Calculated properties

* monoclinic Ba2Au [C2/m]: r2SCAN+rVV10 exfoliation energy 43.2 meV/Å², exfoliation energy 247 meV/atom, layer states at Fermi level 1.32 per eV per atom, layer work function 2.71 eV, layer net moment 0.53 μB per formula unit
* tetragonal SrMnSb2 [P4/nmm], (102) face, outermost layer MnSb, subsurface Sr: r2SCAN+rVV10 moment within spheres of topmost atoms (Mn) 4.20 μB
* monoclinic calcium monoaluminate (CaAl2O4) [P21/m], oxygen vacancy (V(O)), Wyckoff position 2e at (0.64, 0.25, 0.07): HSE06 hybrid DFT (remark: further charges may be stable) transition level above valence band (+2/+1) 3.65 eV, transition level below conduction band (+2/+1) 3.24 eV, transition level above valence band (+1/0) 4.14 eV, transition level below conduction band (+1/0) 2.74 eV
* α-quartz silicon(IV) oxide, arsenic-vacancy pair (As(Si)–V(Si)): PBE0 (remark: As_Si–v_Si(-3) may not be converged; As_Si–v_Si(-5) can rearrange into a lower defect; the host may rearrange around As_Si–v_Si(-5); As_Si–v_Si(-5) may not be converged) transition level above valence band (-3/-5) 7.30 eV
* orthorhombic Ca3Zn3Al [Cmcm], (010) face, outermost layer 2 Ca, subsurface Zn: r2SCAN meta-GGA outer atoms move out from slab middle (Ca) -0.24 Å
* cuprite (red copper oxide), sodium-vacancy pair (Na(Cu)–V(Cu)): HSE06 hybrid DFT binding energy (positive if they attract) (Fermi level at mid-gap) 0.89 eV, binding energy (positive if they attract) (Fermi level at the conduction band's bottom) 0.89 eV
* TiSn3O8 [Immm]: r2SCAN meta-GGA formation energy -2.21 eV/atom
* rhombohedral YZnPO [R-3m]: r2SCAN meta-GGA formation energy -2.09 eV/atom
* orthorhombic C6H7BrO3 [P212121], hydrogen vacancy (V(H)), at (0.18, 0.22, 0.18), Wyckoff 4a: r2SCAN+rVV10 with HSE06 band edges (remark: further charges may be stable) unpaired electrons (charge +1) 0.00, unpaired electrons (charge 0) 1, unpaired electrons (charge -1) 0.00
* hexagonal moly disulfide (MoS2) [P63/mmc], H(i) migration, bulk 2H, q=+1: r2SCAN meta-GGA migration barrier (within the (0 0 1) plane) 0.19 eV, upper bound on the migration barrier (in all three dimensions) 0.89 eV
* CdZnSe2 [Cm], N on Se's site, site 2a at 0.67 0 0.53, in the growth that favours it most: r2SCAN+rVV10 with HSE06 band edges formation energy with Fermi level in mid gap 2.27 eV
* BaSnF6 [R-3], Sn on Ba's site, in the growth that favours it most: r2SCAN with HSE06 band edges (remark: further charges may be stable) formation energy with Fermi level at valence band top (charge +2) -5.45 eV, formation energy with Fermi level at valence band top (charge +1) -2.47 eV, formation energy with Fermi level at valence band top (charge 0) 0.33 eV
* Sr2Ni(PO4)2 [P21/c], (100) surface, ending in SrO over O, from the bulk band edges: HSE06 hybrid DFT electron affinity 1.16 eV
* orthorhombic nickel bismuthide (NiBi) [Cmcm], (010) face, outermost layer Bi, subsurface Ni: r2SCAN meta-GGA tensile surface stress averaged over directions 2.1 N/m
* LiLa2OsO6 [P21/c], (010) surface, ending in O over O: r2SCAN meta-GGA outer atoms move out from slab middle (O) -0.23 Å
* wurtz-stannite Cu2CdSiS4, nitrogen atom occupying a sulfur lattice site (N(S)), at (0, 0.71, 0.34), Wyckoff 2a: DD-RSH-CAM (remark: further charges may be stable) transition level above valence band (0/-1) 1.49 eV, transition level below conduction band (0/-1) 1.51 eV